{"formula": "ordered W0.5Mo0.5Te0.5Se1.5", "case": "2D sheet", "xc": "LDA", "remark": "doubtful: it includes the strain energy of another functional's geometry", "energy of mixing from WMoSe4 and WMoTe4 as such sheets [meV/atom]": 8.915}